DFT results

Task: estimate the r2SCAN+rVV10 result for the reaction Al-O + HCl → Al-Cl + H-O of one molecule with one Al-O bond in glassy HfAl2O5 (for cleavage of one 1.8 Å bond chosen for its low transition- and final-state energies, with attack on Al bound to 4 O and the leaving O bridging 3 Al at 120° and 131° to the cleaved bond) (remark: this method missed its lab check on reaction energies; a learned potential made the glass; other bonds change too; the search is unsure in glasses with a metal; the molecule falls apart with no barrier; includes a lasting rearrangement of the glass).
Answer: reaction energy (from the free gas and the empty glass, negative if favourable) -0.41 eV